At the WC level, tetragonal yttrium zirconium nitride (YZr₂N₃) [I4/mmm] shows an electronic density of states near the Fermi level (within about 0.2 eV) of 0.265 states/eV per atom.
According to HSE06, trigonal SnGe₆C [P3m1] (ε = +2.25% along [0001], all other strain components zero) has an electronic density of states near the Fermi level (within about 0.2 eV) of 0.134 states/eV per atom.
At the WC level, tetragonal Ca₂HgNSb [P4/mmm] shows an electronic density of states near the Fermi level (within about 0.2 eV) of 0.292 states/eV per atom.
At the WC level, tetragonal Mg-La-Cu compound MgLa₄Cu [P4/mmm] (remark: doubtful) shows an electronic density of states near the Fermi level (within about 0.2 eV) of 1.365 states/eV per atom.